First-principles data

zinc-blende GeSi in F-43m, interstitial C
functional: HSE06
remark: a lower state may be missing; this method missed its lab check
transition level above valence band (+1/0): 0.30 eV
transition level below conduction band (+1/0): 0.80 eV
transition level above valence band (0/-1): 0.91 eV
transition level below conduction band (0/-1): 0.18 eV

substitutional Cd on the Sn site in freestanding 1T-SnSe2 monolayer
functional: r²SCAN+rVV10 + SOC
remark: such values missed their lab check
transition level above valence band (0/-1): 0.69 eV
transition level below conduction band (0/-1): 0.38 eV
transition level relative to the vacuum level (0/-1): -5.60 eV
transition level above valence band (-1/-2): 1.29 eV
transition level below conduction band (-1/-2): -0.21 eV
transition level relative to the vacuum level (-1/-2): -5.01 eV

4H-SiC, K-for-C substitution, Wyckoff 2b site, 4-fold coordinated by Si, mean neighbour distance 1.88 Å
functional: r²SCAN with HSE06 band edges
remark: a lower state may be missing; an unsure finite-size correction; the host's gap may be too narrow
transition level above valence band (+5/+4): 0.45 eV
transition level below conduction band (+5/+4): 2.69 eV

B-Ta2O5 in C2/c, Ir on Ta's site
functional: HSE06
remark: spin-orbit coupling matters here, and is left out; less sure for a partly filled d or f shell; a charge may not be stable; the carriers may be the host's own; the host's gap is unsure
transition level above valence band (+4/+3): 0.20 eV
transition level below conduction band (+4/+3): 4.56 eV